Simulation summary

We ran DFT-HSE06 on a substitutional Re atom (Re_Si) in Si (energetically preferred configuration in each charge state) (remark: a charge isn't stable at this strain) and found that its ΔEf at -2% biaxial strain in the (001) plane, lowest-energy defect orientation, q = +1, EF = E_VBM is 125 meV, its ΔEf at +2% biaxial strain in the (001) plane, lowest-energy defect orientation, q = +1, EF = E_VBM is 99 meV, its E_form(ε = -1%) − E_form(ε = 0), uniaxial σ ∥ [110], q = +1, EF = EV, lowest-energy orientation is 82 meV and its E_form(ε = +1%) − E_form(ε = 0), uniaxial σ ∥ [110], q = +1, EF = EV, lowest-energy orientation is 24 meV.